Calculated properties

| compound | space group | system | method | remark | excess energy over the bulk crystal (0 K) [eV/atom] | excess energy per nominal surface area (0 K) [J/m²] |
|---|---|---|---|---|---|---|
| aluminum | Fm-3m | free-standing wire, 2.66 nm across and running along [110],, 99 atoms per repeat | r²SCAN | not checked against measurements | 0.159 | 1.07 |